Computed values

A neutral V-on-I antisite (next to 1 Cd and 2 V) in a sheet of VCdI4 (36-atom cell) was studied in WC (remark: doubtful), where its electron affinity χ equals 3.98 eV.
Within LAK, a sheet of BiSF (remark: doubtful) is found to have an electron affinity χ of 4.89 eV.
Within r2SCAN+rVV10, a two-dimensional crystal of Hf2TiS5Se (space group Cm) (3 layers) is found to have an electron affinity χ of 5.60 eV.
Within HSE06, the (11-20) surface of SrTiO3 (space group R-3) (10.7 Å film) is found to have an electron affinity χ of 1.48 eV. Experimentally, SrTiO3 (Pm-3m) has an electron affinity of 3.9 eV.
A neutral O vacancy (V_O) in a sheet of H3OBr (35-atom cell) was studied in HISS (remark: doubtful), where its electron affinity χ equals 1.85 eV.
The (001) surface of SnGe2 (space group I41/amd) (4.5 Å film, hydrogen-capped) was studied in r2SCAN, where its electron affinity χ equals 2.82 eV.
the BiGaO3(001) surface (space group P2_1/c) (15.1 Å film) was studied in HISS+SOC, where its electron affinity χ equals 2.51 eV.
Within PBEsol, a (010) film of Ag2AlF5 (about 14 Å thick (on the ordered crystal's own axes), with H for the outermost F) is found to have an electron affinity χ of 4.77 eV.
Within PBEsol+D3(BJ), the beta-silyl rubidium(110) surface (14.0 Å film) is found to have an electron affinity χ of 1.91 eV.
Within rVV10, a sheet of HfPt3Se8 (space group C2/m) (1 layer) is found to have an electron affinity χ of 4.81 eV.
Within MS-PBEl, the SrHOBr(11-20) surface (space group P6_3mc) (10.4 Å film) is found to have an electron affinity χ of 1.24 eV.
the ScAgTe2(001) surface (space group P-42_1m) (13.7 Å film) was studied in BEEF-vdW, where its electron affinity χ equals 4.42 eV.